DFT results

isolated neutral Ne–Ca diatomic system, lowest state found, φ defined by V(r) = (Z_1Z_2e²/4πε_0r)φ(r); scalar-relativistic r2SCAN (remark: not checked against measurements); screening function at an interatomic distance of 1.5 Å: 0.00348; screening function at an interatomic distance of 1.6 Å: 0.00241; screening function at an interatomic distance of 1.8 Å: 0.00115; screening function at an interatomic distance of 2 Å: 0.000591; screening function at an interatomic distance of 2.2 Å: 0.000350; screening function at an interatomic distance of 2.4 Å: 0.000244
an isolated pair of neutral Ru and W atoms, lowest electronic state found, the interaction energy over the bare nuclei's repulsion; scalar-relativistic r2SCAN (remark: not checked against measurements; lacks spin-orbit coupling, which matters here); screening function at an interatomic distance of 1.1 Å: 0.00306; screening function at an interatomic distance of 1.2 Å: 0.00197; screening function at an interatomic distance of 1.3 Å: 0.00121; screening function at an interatomic distance of 1.4 Å: 0.000701; screening function at an interatomic distance of 1.5 Å: 0.000359; screening function at an interatomic distance of 1.6 Å: 0.000136
an isolated pair of neutral Mn and Se atoms, lowest electronic state found, the interaction energy over the bare nuclei's repulsion; scalar-relativistic r2SCAN (remark: not checked against measurements); screening function at an interatomic distance of 1.2 Å: 0.00413; screening function at an interatomic distance of 1.3 Å: 0.00275; screening function at an interatomic distance of 1.4 Å: 0.00175; screening function at an interatomic distance of 1.5 Å: 0.00102; screening function at an interatomic distance of 1.6 Å: 0.000482; screening function at an interatomic distance of 1.8 Å: -0.000180
isolated neutral Ca–Cs diatomic system, lowest state found, φ defined by V(r) = (Z_1Z_2e²/4πε_0r)φ(r); scalar-relativistic r2SCAN (remark: not checked against measurements); screening function at an interatomic distance of 0.25 Å: 0.176; screening function at an interatomic distance of 0.3 Å: 0.136; screening function at an interatomic distance of 0.35 Å: 0.107; screening function at an interatomic distance of 0.4 Å: 0.0866; screening function at an interatomic distance of 0.45 Å: 0.0710; screening function at an interatomic distance of 0.5 Å: 0.0589